First-principles data

tetragonal Zr₂Ni (101) grown on hexagonal AlN (10-10) was studied in r2SCAN+rVV10 (remark: this method failed a lab check: work of separation), where its interface separation energy equals 2.99 J m-2.